Computed values

With r2SCANh, we obtain for Hf₂SnO₆ (space group Pbcn, No. 60) a theoretical smallest direct band-gap energy E_g,dir of 5.56 eV, a theoretical SOC-corrected band gap of 5.56 eV, a mass density of 8.74 g/cc and an E_compound − E_competing phases of 28 meV per atom.
Calculations on Li₂HfS₃ (space group C2/m, No. 12) with DFT (PBE) yield a magnetic moment of 0.00 μ_B/atom.